Computed values

Mg2Ra2SbPH2 (No. 6) by r2SCAN -> energy of mixing from RaMgPH and RaMgSbH in the P3m1 structure 8.841 meV/atom